Computed values

- HfZrO4 (space group P2_1, No. 4), point defect Vac_Zr: r²SCAN with HSE06 band edges unpaired-spin count for q = -3 1
- K2HfH6 (space group P-62m, No. 189), point defect Na_K: r²SCAN with HSE06 band edges unpaired-spin count for q = +2 0.00, unpaired-spin count for q = +1 1, unpaired-spin count for q = 0 0.00
- AlN (space group Fm-3m, No. 225), point defect Al_N: r²SCAN with HSE06 band edges (remark: further charges may be stable) unpaired-spin count for q = +2 0.00
- Ba3(BO3)As (space group P6_3/mmc, No. 194), point defect Fe_Ba, Wyckoff position 2b at (0, 0, 0.25): r²SCAN with HSE06 band edges unpaired-spin count for q = 0 4, unpaired-spin count for q = -1 3, unpaired-spin count for q = -2 2